Simulation summary

We ran G0W0 with spin-orbit coupling on AgPbBiF8 (space group I-4) and found that its theoretical electronic band gap is 2.25 eV.